First-principles data

Formula & Symmetry & System & Method & Remark & Result \\
\hline
La3Pt3Bi4 & I-43d & - & DFT (r2SCAN) & - & energy of formation -1.03 eV/atom \\
Ni3Sn3Bi & Cm & - & vdW-DF2 & - & density of states within about 0.2 eV of the Fermi level 0.655 states/eV per atom \\
HfVS4 & - & sheet & DFT (LDA) & - & density of states within about 0.2 eV of the Fermi level 0.552 states/eV per atom; spin polarisation near the Fermi level 78.73 %; largest spin moment on one atom 0.906 μB \\
BaZrIn$_6$ & P4/mmm & - & revPBE & doubtful: it includes the strain energy of another functional's geometry & energy of formation -0.18 eV/atom \\
Ga$_7$P$_4$Sb$_3$ & Cm & Cm order with 33% unlike pairs & DFT-PBE & - & volume 24.4 Å³/atom \\
CaAu2ZrSe4 & I-4m2 & - & DFT (LDA) & doubtful: it includes the strain energy of another functional's geometry & energy of formation -0.73 eV/atom \\
Zr$_4$O$_7$Se & Pmm2 & - & DFT-PBEsol & - & calculated smallest direct gap 1.159 eV \\
LiTi$_3$O$_4$ & Cmmm & at 15 GPa & DFT-PBE & - & calculated band gap 0.00 eV \\